[r²SCAN] Hg₂PbTeO₆ (space group R3̄): distance between the nearest tellurium and oxygen atoms = 1.94 Å, distance between the nearest mercury and oxygen atoms = 2.20 Å, distance between the nearest lead and oxygen atoms = 2.49 Å
[r²SCAN] NiTa₄P (space group I422): distance between the nearest nickel and phosphorus atoms = 2.46 Å, distance between the nearest tantalum and nickel atoms = 2.61 Å
[r²SCAN] Al₉Rh₂Y (space group I4₁/amd): distance between the nearest rhodium and aluminum atoms = 2.58 Å, distance between the nearest yttrium and aluminum atoms = 3.27 Å
[r²SCAN+rVV10] C₁₄H₁₀N₂O₄W (space group C2/c): distance between the nearest hydrogen and carbon atoms = 1.08 Å, distance between the nearest carbon and oxygen atoms = 1.16 Å, distance between the nearest nitrogen and carbon atoms = 1.35 Å, distance between the nearest tungsten and carbon atoms = 1.96 Å
[r²SCAN+rVV10] C22H18Cu4I4N4S2 (space group P-1): distance between the nearest copper and iodine atoms = 2.61 Å
[r²SCAN] Y2PaMoO8 (space group Cmmm): distance between the nearest molybdenum and oxygen atoms = 1.88 Å, distance between the nearest protactinium and oxygen atoms = 2.11 Å, distance between the nearest yttrium and oxygen atoms = 2.22 Å
[r²SCAN+rVV10] AlLiRb₂Br₆ (space group P3̄m1): distance between the nearest aluminum and bromine atoms = 2.51 Å, distance between the nearest lithium and bromine atoms = 2.65 Å, distance between the nearest rubidium and bromine atoms = 3.65 Å
[r²SCAN] PdAs2 (space group Pnnm): As–As nearest-neighbor distance = 2.43 Å, distance between the nearest palladium and arsenic atoms = 2.49 Å
[r²SCAN+U] LiV2F6 (space group P42/mnm): distance between the nearest vanadium and fluorine atoms = 1.99 Å, distance between the nearest lithium and fluorine atoms = 2.01 Å
[r²SCAN] Zn₄Au₃La₂Ge (space group P4̄m2): distance between the nearest gold and zinc atoms = 2.53 Å, distance between the nearest zinc and germanium atoms = 2.59 Å, distance between the nearest lanthanum and zinc atoms = 3.35 Å
[r²SCAN] LiZnF4 (space group P21/c): distance between the nearest zinc and fluorine atoms = 1.85 Å, distance between the nearest lithium and fluorine atoms = 2.00 Å
[r²SCAN] Ca3Ni2In2 (space group Pbcm): distance between the nearest nickel and indium atoms = 2.60 Å, distance between the nearest calcium and nickel atoms = 2.87 Å, distance between the nearest calcium and indium atoms = 3.09 Å
[r²SCAN] Zn₄VNb (space group F4̄3m): Zn–Zn nearest-neighbor distance = 2.47 Å, distance between the nearest niobium and zinc atoms = 2.90 Å, distance between the nearest vanadium and zinc atoms = 2.90 Å
[r²SCAN] NbEu₃N₄ (space group Fmm2): distance between the nearest niobium and nitrogen atoms = 1.93 Å, distance between the nearest europium and nitrogen atoms = 2.44 Å
[r²SCAN] Al₅Ti₄ (space group I4/mmm): Al–Al nearest-neighbor distance = 2.75 Å, distance between the nearest titanium and aluminum atoms = 2.75 Å
[r²SCAN+rVV10] EuCl₃·6H₂O (space group P2/c): distance between the nearest oxygen and hydrogen atoms = 0.97 Å, distance between the nearest hydrogen and chlorine atoms = 2.11 Å, distance between the nearest europium and oxygen atoms = 2.39 Å